Compound & System & Method & Remark & Quadrupole coupling C_Q of ¹⁷O [MHz] \\
\hline
amorphous InGaZnO4 & O atom (bonded to 3 In and 1 Ga; 2.56 Å from the defect) at interstitial H (charge -1; as H on metal; nearest metals In at 1.8 Å, In at 1.8 Å, Ga at 2.7 Å, Ga at 3.1 Å and In at 3.2 Å) & LAK on r²SCAN geometries & such values missed their lab check; a learned potential made the glass; usually not the lowest form at this charge; the sign means little, as η is near 1 & 2.51 \\